[PBEsol on r2SCAN+rVV10 geometries] TiO2 in the rutile structure with Ti partially replaced by Al and Ta (4 and 4, respectively, in 8 formula units), lowest arrangement found, stress-free, space group P-421m, the ideal rutile cell's axes a ≤ b (remark: this method missed its lab check): electronic dielectric constant along a = 4.66, optical dielectric constant along the b axis = 4.66, clamped-ion dielectric constant in the c direction = 4.88